{"compound": "Zn2Co3Nb2", "space_group": "R-3m", "method": "PET-OMat-S (machine-learned potential)", "volume [Å³ per atom]": 14.3}
{"compound": "delafossite AgScO2", "space_group": "R-3m", "method": "MACE-MPA-0 (machine-learned potential)", "volume [Å³ per atom]": 14.3}
{"compound": "PbRhCe", "space_group": "P-62m", "method": "PET-OMat-S (machine-learned potential)", "volume [Å³ per atom]": 23.1}
{"compound": "Al4AuZnY2", "space_group": "Pm", "method": "PET-MAD-S 1.6 (machine-learned potential)", "volume [Å³ per atom]": 19.2}